Relaxed structures from a DFT study of cleavage through a sheet of Sn on Si sites in the (001) plane of MoSi2 (I4/mmm); C11b structure, 2.44 Sn per nm² or 1 per 4 primitive cells of the plane, neutral cell, cut between atomic planes 1.33 Å apart, with Si outermost on both sides

They can include metastable forms, forms that only their symmetry keeps from distorting, and reference structures, such as a clean host or a free molecule. Many lattices were held, and may come from another functional. Learned potentials proposed many of the starting structures, and made any amorphous part.

A slab (12 Mo, 23 Si and 1 Sn atoms), relaxed in r2SCAN with the first 12 atoms held:
36
Lattice="6.4041 0 0 0 6.4041 0 0 0 22.9" pbc="T T F"
Si 1.602 1.6 10.159
Si 4.804 1.6 10.159
Si 1.602 4.802 10.159
Si 4.804 4.802 10.159
Mo 0.001 -0.001 11.446
Mo 3.203 -0.001 11.446
Mo 0.001 3.201 11.446
Mo 3.203 3.201 11.446
Si 1.602 1.6 12.734
Si 4.804 1.6 12.734
Si 1.602 4.802 12.734
Si 4.804 4.802 12.734
Si 0.001 -0.001 6.371
Si 3.203 -0.001 6.361
Si 0.001 3.201 6.361
Si 3.203 3.201 6.37
Mo 1.602 1.6 7.567
Mo 4.804 1.6 7.567
Mo 1.602 4.802 7.567
Mo 4.804 4.802 7.567
Si 3.203 -0.001 8.849
Si 0.001 3.201 8.849
Si 0.001 -0.001 8.856
Si 3.203 3.201 8.856
Si 3.203 -0.001 14.017
Si 0.001 3.201 14.017
Si 0.001 -0.001 14.066
Si 3.203 3.201 14.128
Mo 1.586 1.584 15.317
Mo 4.82 1.584 15.317
Mo 1.586 4.818 15.317
Mo 4.82 4.818 15.317
Si 3.203 -0.001 16.436
Si 0.001 3.201 16.436
Si 0.001 -0.001 16.603
Sn 3.203 3.201 17.311

A periodic cell of the crystal with a sheet of the guest (12 Mo, 23 Si and 1 Sn atoms), relaxed in r2SCAN with its height free:
36
Lattice="6.4041 0 0 0 6.4041 0 -1.601 -1.601 11.8377" pbc="T T T"
Si 0.049 0.049 0.721
Si 3.153 0.049 0.721
Si 0.049 3.153 0.721
Si 3.153 3.153 0.72
Mo 1.601 1.601 2.005
Mo 4.803 1.601 1.983
Mo 1.601 4.803 1.983
Mo 4.803 4.803 2.052
Si -0.008 -0.008 3.295
Si 3.21 -0.008 3.297
Si -0.008 3.21 3.297
Si 3.21 3.21 3.296
Si 1.601 1.601 4.629
Si 4.803 1.601 4.624
Si 1.601 4.803 4.624
Si 4.803 4.803 4.635
Mo 0.002 0.002 5.903
Mo 3.2 0.002 5.911
Mo 0.002 3.2 5.911
Mo 3.2 3.2 5.919
Si 1.596 1.596 7.205
Si 4.808 1.596 7.203
Si 1.596 4.808 7.203
Si 4.808 4.808 7.204
Si 0 0 8.526
Si 3.202 0 8.542
Si 0 3.202 8.542
Si 3.202 3.202 8.51
Mo 1.568 1.568 9.817
Mo 4.836 1.568 9.817
Mo 1.568 4.836 9.817
Mo 4.836 4.836 9.817
Si 0 0 11.135
Si 3.202 0 11.143
Si 0 3.202 11.143
Sn 3.202 3.202 11.207
